First-principles data

With GLLB-SC, we obtain for a 2D sheet of SnGeS2 (#26) (3 monolayers) a calculated VBM–CBM gap of 1.4 eV.